{"formula": "Ca at the Σ5 symmetric tilt grain boundary with [001] tilt axis and (310) GB plane in bcc Mo", "case": "Mo substitutional site, 1.2 Å off the boundary plane, 1 solute/0.78 nm²", "xc": "r2SCAN meta-GGA", "remark": "this method missed its lab check", "energy change on moving the solute from a substitutional site in bulk Mo to the segregation site [eV]": -0.68}